r²SCAN predicts that the (201) surface plane of La-Pt-Sn compound LaPt2Sn2 in No. 129 has a γ_surf of 1.05 J m⁻².
r2SCAN+rVV10 predicts that the (10-1) Na3Mg2SbO6 surface in No. 12 has a γ_surf of 1.11 J m⁻².
PBE gives the (0001) surface plane of Pt-In compound PtIn in No. 191 a γ_surf of 0.89 J m⁻².
r2SCAN+rVV10 predicts that the (10-11) surface plane of lithium zirconium telluride (LiZr2Te3) in No. 194 (remark: perhaps lowered by a distortion) has a γ_surf of 0.66 J m⁻².
r²SCAN gives the (110) K2NiF4-type dicalcium silicate surface in No. 139 a γ_surf of 1.20 J m⁻².
r²SCAN predicts that the (11-22) A-type lanthanum oxide surface has a γ_surf of 1.00 J m⁻².
r2SCAN+D4 gives the (0001) Mo3O2S6 surface in No. 150 a γ_surf of 0.10 J m⁻².
r2SCAN+rVV10 predicts that the (001) surface of LaMg2Pd in Cmcm has a γ_surf of 1.09 J m⁻².